DFT results

* L12 YAl₃, positive charge carriers (holes): r2SCAN + SOC (remark: The undoped crystal's own electrons and holes change the coefficient by 10 μV/K or more up to 10²¹ per cm³ at 300 K, up to 10²¹ at 600 K and up to 10²¹ at 900 K, and the second set's often at heavier doping and lower temperature too. Those values, of which some even have their sign reversed, hang on the overlap, and on giving electrons and holes the same relaxation time. r2SCAN can close a real gap. HSE06 gives these bands no gap) Seebeck coefficient at 300 K (doping 1e+18 per cm³) 0 μV/K, Seebeck coefficient at 300 K (doping 1e+19 per cm³) 0 μV/K, Seebeck coefficient at 300 K (doping 1e+20 per cm³) 0 μV/K, Seebeck coefficient at 300 K (doping 1e+21 per cm³) 0 μV/K
* LiNbO3-type PbZnO₃ (R3c, rhombohedral), conduction electrons: HSE06 + SOC Seebeck coefficient at 300 K (doping 1e+18 per cm³) -286 μV/K, Seebeck coefficient at 300 K (doping 1e+19 per cm³) -115 μV/K, Seebeck coefficient at 300 K (doping 1e+20 per cm³) -30 μV/K
* Ba₃In₂O₅Cl₂ (I4/mmm, tetragonal), conduction electrons: HSE06 + SOC Seebeck coefficient at 300 K (doping 1e+18 per cm³) -360 μV/K, Seebeck coefficient at 300 K (doping 1e+19 per cm³) -176 μV/K, Seebeck coefficient at 300 K (doping 1e+20 per cm³) -55 μV/K
* Sr3Sn2O7 (Cmcm), electrons: r2SCAN + SOC Seebeck coefficient at 300 K (doping 1e+18 per cm³) -383 μV/K, Seebeck coefficient at 300 K (doping 1e+19 per cm³) -195 μV/K, Seebeck coefficient at 300 K (doping 1e+20 per cm³) -61 μV/K
* In2TeSe (P-6m2), electrons: HSE06 + SOC Seebeck coefficient at 300 K (doping 1e+18 per cm³) -218 μV/K, Seebeck coefficient at 300 K (doping 1e+19 per cm³) -76 μV/K, Seebeck coefficient at 300 K (doping 1e+20 per cm³) -22 μV/K
* AgIn₅Te₈ (P-42m, tetragonal), positive charge carriers (holes): r2SCAN + SOC (remark: The undoped crystal's own electrons and holes change the coefficient by 10 μV/K or more up to 10¹⁸ per cm³ at 600 K and up to 10¹⁹ at 900 K, and the second set's often at heavier doping and lower temperature too. Those values, of which some even have their sign reversed, hang on the gap, and on giving electrons and holes the same relaxation time. r2SCAN usually makes a gap too narrow. HSE06 gives these bands a gap of 0.90 eV) Seebeck coefficient at 300 K (doping 1e+18 per cm³) 393 μV/K, Seebeck coefficient at 300 K (doping 1e+19 per cm³) 230 μV/K, Seebeck coefficient at 300 K (doping 1e+20 per cm³) 162 μV/K, Seebeck coefficient at 300 K (doping 1e+21 per cm³) 79 μV/K
* CaCu2Ge2 (I4/mmm), electrons: r2SCAN + SOC (remark: The undoped crystal's own electrons and holes change the coefficient by 10 μV/K or more up to 10²¹ per cm³ at 300 K, up to 10²¹ at 600 K and up to 10²¹ at 900 K, and the second set's often at heavier doping and lower temperature too. Those values, of which some even have their sign reversed, hang on the overlap, and on giving electrons and holes the same relaxation time. r2SCAN can close a real gap) Seebeck coefficient at 300 K (doping 1e+18 per cm³) 2 μV/K, Seebeck coefficient at 300 K (doping 1e+19 per cm³) 2 μV/K, Seebeck coefficient at 300 K (doping 1e+20 per cm³) 2 μV/K, Seebeck coefficient at 300 K (doping 1e+21 per cm³) 2 μV/K
* As₂Te₃O₁₁ (P-1, triclinic), conduction electrons: HSE06 + SOC Seebeck coefficient at 300 K (doping 1e+18 per cm³) -552 μV/K, Seebeck coefficient at 300 K (doping 1e+19 per cm³) -354 μV/K, Seebeck coefficient at 300 K (doping 1e+20 per cm³) -161 μV/K, Seebeck coefficient at 300 K (doping 1e+21 per cm³) -35 μV/K